{"compound": "CuCd(AsO4)(OH)", "space_group": "Pnma, No. 62", "method": "HSE06", "sizes of the largest moments within atomic spheres (Cu) [μB]": 0.77}
{"compound": "RhPt8Al2", "space_group": "C2/m, No. 12", "method": "r2SCAN", "permittivity at 633 nm (ε1)": -13, "permittivity at 633 nm (ε2)": 24}
{"compound": "Rb2PbCoO4", "space_group": "I-4, No. 82", "method": "HSE06", "sizes of the largest moments within atomic spheres (Co) [μB]": 2.50}
{"compound": "Ba2Zn2In", "space_group": "Immm, No. 71", "method": "r2SCAN", "formation energy [eV per atom]": -0.33}
{"compound": "Hf4Zr2In3C3", "space_group": "C2/c, No. 15", "method": "r2SCAN", "resistivity times mean free path along worst axis [×10⁻¹⁶ Ω m²]": 72.5}
{"compound": "ScNi2Ga2", "space_group": "I4/mmm, No. 139", "method": "r2SCAN", "volume [Å³ per atom]": 14.8}
{"compound": "BaCu3", "space_group": "R-3m, No. 166", "method": "r2SCAN", "nearest neighbours (Cu–Cu) [Å]": 2.47, "nearest neighbours (Ba–Cu) [Å]": 3.08}
{"compound": "K3Na2RhF9", "space_group": "C2/m, No. 12", "method": "r2SCAN", "formation energy [eV per atom]": -2.61}
{"compound": "Hf2IrAl3", "space_group": "P6_3/mmc, No. 194", "method": "r2SCAN", "resistivity times mean free path along worst axis [×10⁻¹⁶ Ω m²]": 36.5, "spin polarisation of current [%]": 3}
{"compound": "Ti3CS3", "space_group": "P2_1/m, No. 11", "method": "r2SCAN", "interband ε2 (0.5 eV)": 10, "interband ε2 (0.75 eV)": 11, "interband ε2 (1 eV)": 20, "interband ε2 (1.25 eV)": 19, "interband ε2 (1.5 eV)": 14, "interband ε2 (2 eV)": 13}
{"compound": "Ca2FeAsO6", "space_group": "P4mm, No. 99", "method": "r²SCAN+U", "mean spins with what they induce (Fe) [μB]": 5}
{"compound": "ScPd2Si", "space_group": "Cmcm, No. 63", "method": "r2SCAN", "absorption of a small sphere in water (400 to 700 nm) [μm²/μm³]": 16, "absorption of a small sphere in water (700 to 1350 nm) [μm²/μm³]": 5.7}